## Li2SrGeS2Se2 (space group C2), under biaxial strain of -2% in the (001) plane
RS-DDH results
calculated minimum direct band gap: 3.010 eV